## MoRu3Ni2 in Amm2, +1% uniaxial strain along [100]
HSE06 results
calculated band gap: 0.00 eV

## trigonal Ba1 O6 Rh1 S1 in P312, +0.75% shear deformation between [0001] and [11$\bar{2}$0]
PBEsol results
net moment: 0.11 μB per atom

## tetragonal Cr4 Ta1 W4 in I4/mmm, under 12 GPa pressure
r2SCAN results
change in volume: -3.859 %

## monoclinic Ta1 W7 in C2/m, -0.8% [100] uniaxial strain
r2SCAN results
calculated band gap: 0.00 eV

## CsBrF2 in R-3m
SCAN results
remark: doubtful: it relaxed to a cell whose proportions differ from the given one's by over 8%
volume: 29.7 Å³ per atom

## tetragonal Fe1 Rh1 Sn2 Sr2 in P$\bar{4}$m2
r2SCAN results
remark: not the ground state
density of states within about 0.2 eV of the Fermi level: 0.608 states/eV per atom
spin polarisation near the Fermi level: 2.36 %
largest spin moment on one atom: 2.767 μB

## monoclinic Na6 O7 Si2 in P2/c, biaxial ε$_∥$ = +1%, (001) plane
PBEsol results
mean electron mass: 0.46 electron masses

## CsCl-type InSe
r2SCAN results
density of states within about 0.2 eV of the Fermi level: 0.290 states/eV per atom
mean Fermi velocity: 9.552 10⁵ m/s

## CsCdBiBr6 in P-31c
HSE06 results
mean electron mass: 1.05 electron masses

## triclinic C$_{20}$H$_{16}$Br$_2$ in P$\bar{1}$, biaxial ε$_∥$ = +1.6%, (001) plane
DSH results
calculated band gap: 5.69 eV

## tetragonal Ca1 Ge2 Ir1 V1 in I$\bar{4}$m2
r2SCAN results
remark: doubtful
orbital moment of the most magnetic element: 0.040 μB

## cinnabar-type HgSe in P3$_2$21, +1.2% shear deformation between [11$\bar{2}$0] and [1$\bar{1}$00]
HSE06+D3(BJ) results
onset of strong absorption (10 per μm): 2.662 eV
reflectance at 589 nm: 31.43 %
refractive index at 589 nm: 3.546
extinction coefficient at 589 nm: 0.133
refractive index at 193 nm: 1.230
extinction coefficient at 193 nm: 2.066
experiment: unstrained HgSe (F-43m): refractive index 3.46 (at 589 nm)

## tetragonal Al1 As4 Ga2 In1 in P$\bar{4}$2m
PBEsol results
energy of formation: -0.30 eV per atom

## monoclinic Co1 Ni2 Pt1 Si4 in Pm
r2SCAN results
volume: 12.6 Å³ per atom

## HfZr3S3Se5 in Cm
HSE06+D3 results
shortest distance from S to its first shell of neighbours: 2.536 Å
longest distance from S to its first shell of neighbours: 2.568 Å

## trigonal Ga4 S1 Se3 in P3m1
LDA results
calculated band gap: 0.86 eV